Compound	Symmetry	Theory	Longest P bond length in the first coordination shell [Å]
AlGa6PSb6	Imm2	HSE06	2.484